First-principles data

| crystal | symmetry | case | measured | functional | remark | result |
|---|---|---|---|---|---|---|
| thortveitite-type Ge$_{2}$O$_{7}$Sc$_{2}$ | C2/m, monoclinic | - | - | B3LYP | - | calculated E$_{g}$ (direct) 6.646 eV |
| Ge$_{7}$Si$_{2}$Sn$_{7}$ | P3m1, trigonal | - | - | LAK | doubtful: it includes the strain energy of another functional's geometry | ΔE$_{f}$ 0.11 eV per atom |
| pyrochlore La$_{2}$O$_{7}$Sn$_{2}$ | - | uniaxial strain ∥ [110]: -1.5% | unstrained La2O7Sn2 (pyrochlore, Fd-3m): band gap 4.3 eV | GW (G0W0 from r2SCAN) | - | calculated E$_{g}$ (direct) 4.699 eV |
| Nb$_{6}$Ta | I4/mmm, tetragonal | (001)-plane biaxial strain: +1.6% | - | SG4 | - | density of electronic states g(E) within roughly 0.2 eV on either side of the Fermi level 1.571 states/eV per atom |
| C$_{6}$CrGe$_{3}$Ta$_{2}$ | P3m1, trigonal | - | - | MACE-MPA-0 (machine-learned potential) | - | ΔE$_{f}$ 0.31 eV per atom |
| CdCu$_{4}$S$_{4}$Se$_{4}$Si$_{2}$Zn | P1, triclinic | uniaxial strain ∥ [010]: +0.5% | - | HSE06 | - | calculated band gap 1.98 eV |
| HfSn4S4Se6 | P3m1 | +2% biaxial strain in the (0001) plane, other dimensions held | - | LDA | - | calculated band gap 0.48 eV |
| AlN$_{3}$Nb$_{4}$ | P6$_{3}$/mmc, hexagonal | - | - | PBEsol | - | density of electronic states g(E) within roughly 0.4 eV on either side of the Fermi level 0.430 states/eV per atom |
| Al$_{8}$P$_{3}$Sb$_{5}$ | P3m1, trigonal | at the lattice parameters of Ga$_{8}$P$_{3}$Sb$_{5}$ | - | HSE12s | - | calculated band gap 0.64 eV |
| ilmenite-type O$_{3}$TiZn | - | +1% [0001] uniaxial strain, lateral dimensions fixed | - | PBEsol | - | hole effective mass m$_{h}$* harmonically averaged over directions 1.399 m_0; E$_{strained}$ − E$_{unstrained}$ 0.644 meV per atom; uniaxial normal stress (compression negative) 2.566 GPa |
| Ca$_{2}$Te$_{3}$Y | P$\bar{3}$m1, trigonal | - | - | LDA | - | bulk modulus B 53 GPa |
| Si$_{4}$Ta$_{2}$TiZr | Pm, monoclinic | at the lattice parameters of Hf$_{2}$ZrTiSi$_{4}$ | - | WC | - | density of electronic states g(E) within roughly 0.2 eV on either side of the Fermi level 0.528 states/eV per atom |